1. amorphous SiO2 film surface with an areal OH density of 4.1/nm², isopropoxodimethylaluminium adsorbed on a full inhibitor layer of (dimethylamino)trimethylsilane (bound by SiMe3(NMe2) + H* → SiC3H9* + C2H7N; 2.8 per nm²), A = 1.45 nm², P = 10 Pa: transition-state theory on optB88-vdW//r²SCAN+rVV10 (remark: not checked against measurements; one patch of a glass that a learned potential made; the slab has a lower form; with estimated vibrations) log10 of the equilibrium fractional coverage by the intact molecule, ignoring reactions (250 °C) -6.5
2. clean Ru(0001), tricarbonyl(2,3-dimethylbutadiene)ruthenium adsorbed on a full inhibitor layer of pyridine (bound by pyridine → pyridine*; 2.5 per nm²), less one molecule per cell,, A = 1.57 nm², P = 10 Pa: transition-state theory on r²SCAN+rVV10 (remark: not checked against measurements; with estimated vibrations) log10 of the equilibrium fractional coverage by the intact molecule, ignoring reactions (250 °C) 0.0
3. amorphous Al2O3 film surface with an areal OH density of 7.2/nm², N,N-dimethylaniline adsorbed, A = 1.11 nm², P = 10 Pa: transition-state theory on rev-vdW-DF2//r²SCAN+rVV10 (remark: not checked against measurements; one patch of a glass that a learned potential made; the slab has a lower form) log10 of the equilibrium fractional coverage by the intact molecule, ignoring reactions (250 °C) -4.3
4. hydroxylated monoclinic ZrO2(-111), with 4.5 bridging OH per nm², HfCl4 adsorbed on a full inhibitor layer of bis(dimethylamino)dimethylsilane (bound by SiMe2(NMe2)2 + H* → SiC4H12N* + C2H7N; 2.3 per nm²), less one molecule per cell,, 1.33 nm² cell, gas at 10 Pa: transition-state theory on r²SCAN+rVV10 (remark: not checked against measurements; with estimated vibrations) log10 of the equilibrium fractional coverage by the intact molecule, ignoring reactions (250 °C) 0.0
5. amorphous Si3N4 with 4.3 NH2 and 4.3 NH per nm², tetrakis(dimethylamido)hafnium adsorbed on a full inhibitor layer of butanoic acid (bound by nPrCOOH + NH2* → C4H7O2* + NH3; 4.3 per nm²), 1.16 nm² cell, gas at 10 Pa: transition-state theory on ωB97M-V//r²SCAN+rVV10 (remark: not checked against measurements; one patch of a glass that a learned potential made; the slab has a lower form; with estimated vibrations) log10 of the equilibrium fractional coverage by the intact molecule, ignoring reactions (250 °C) -8.3
6. bare TiN(100), tricarbonyl(1,3-cyclohexadiene)ruthenium adsorbed on a full inhibitor layer of butylphosphonic acid (bound by BuPO3H2 → PC4H10O3* + ½ H2; 5.6 per nm²), 1.78 nm² cell, gas at 10 Pa: transition-state theory on optB88-vdW//r²SCAN+rVV10 (remark: not checked against measurements; its electronic state is in doubt; with estimated vibrations) log10 of the equilibrium fractional coverage by the intact molecule, ignoring reactions (250 °C) -10.3
7. bare Cu(110), tetrakis(dimethylamido)hafnium adsorbed on a full inhibitor layer of butanethiol (bound by BuSH → C4H9S* + ½ H2; 5.6 per nm²), 1.08 nm² cell, gas at 10 Pa: transition-state theory on rev-vdW-DF2//r²SCAN+rVV10 (remark: not checked against measurements; with estimated vibrations) log10 of the equilibrium fractional coverage by the intact molecule, ignoring reactions (250 °C) -11.6
8. amorphous HfO2 film surface with an areal OH density of 6.7/nm², PCl3 adsorbed, A = 1.19 nm², P = 10 Pa: transition-state theory on rev-vdW-DF2//r²SCAN+rVV10 (remark: not checked against measurements; one patch of a glass that a learned potential made) log10 of the equilibrium fractional coverage by the intact molecule, ignoring reactions (250 °C) -6.5
9. clean W(110), Mo(C6H6)2 adsorbed on a full inhibitor layer of aniline (bound by aniline → C6H6N* + ½ H2; 2.0 per nm²), A = 1.48 nm², P = 10 Pa: transition-state theory on r²SCAN+rVV10 (remark: not checked against measurements; a structure isn't fully relaxed; with estimated vibrations) log10 of the equilibrium fractional coverage by the intact molecule, ignoring reactions (250 °C) -4.5
10. clean Mo(110), bis(ethylbenzene)molybdenum adsorbed on a full inhibitor layer of butylphosphonic acid (bound by BuPO3H2 → PC4H10O3* + ½ H2; 5.9 per nm²), A = 1.54 nm², P = 10 Pa: transition-state theory on optB88-vdW//r²SCAN+rVV10 (remark: not checked against measurements; with estimated vibrations) log10 of the equilibrium fractional coverage by the intact molecule, ignoring reactions (250 °C) -8.7
11. amorphous Ta2O5 film surface with an areal OH density of 4.7/nm², MoOCl4 adsorbed, A = 1.27 nm², P = 10 Pa: transition-state theory on r²SCAN+rVV10 (remark: not checked against measurements; includes a surface proton's move; one patch of a glass that a learned potential made; the slab has a lower form) log10 of the equilibrium fractional coverage by the intact molecule, ignoring reactions (250 °C) 0.0
12. amorphous MoO3, OH coverage 4.1 nm⁻² (native MoOx model), HfI4 adsorbed, A = 1.46 nm², P = 10 Pa: transition-state theory on HSE06-D3(BJ)//r²SCAN+rVV10 (remark: not checked against measurements; includes a rearrangement of the surface; one patch of a glass that a learned potential made) log10 of the equilibrium fractional coverage by the intact molecule, ignoring reactions (250 °C) -1.3
13. amorphous Si2N2O surface model with NH2, OH and NH groups at respective areal densities of 1.7, 3.4 and 3.4 nm⁻², Mo(CO)6 adsorbed, A = 1.18 nm², P = 10 Pa: transition-state theory on r²SCAN+rVV10 (remark: not checked against measurements; one patch of a glass that a learned potential made; the slab has a lower form) log10 of the equilibrium fractional coverage by the intact molecule, ignoring reactions (250 °C) -7.8
14. clean (001) surface of C54-type TiSi2, tetrakis(dimethylamido)hafnium adsorbed on a full inhibitor layer of bis(dimethylamino)dimethylsilane (bound by SiMe2(NMe2)2 → SiC4H12N* + C2H6N*; 1.3 per nm²), A = 1.57 nm², P = 10 Pa: transition-state theory on optB88-vdW//r²SCAN+rVV10 (remark: not checked against measurements; the slab has a lower form; with estimated vibrations) log10 of the equilibrium fractional coverage by the intact molecule, ignoring reactions (250 °C) -7.6